Simulation summary

DFT-HSE06 run on TlYSeTe in P-6m2, (11-20) face, thickness t = 10.5 Å finished: CBM depth below vacuum = 2.59 eV
r2SCAN+SOC run on rutile SnO2, (101) face, thickness t = 5.3 Å finished: CBM depth below vacuum = 6.10 eV; vs observed: SnO2 (P42/mnm): electron affinity = 4.8 eV
DFT (LDA) run on W2MoS4Te2, neutral Mo-on-Te antisite (next to 1 Mo and 2 W) in a sheet, 27-atom cell finished: net spin magnetisation per cell = 2 μB, maximum atom-resolved spin moment = 1.450 μB
DD-RSH-CAM run on cristobalite-type PNO in I212121, neutral nitrogen vacancy, supercell of 48 atoms (remark: doubtful) finished: computed max. energy gap near E_F = 3.655 eV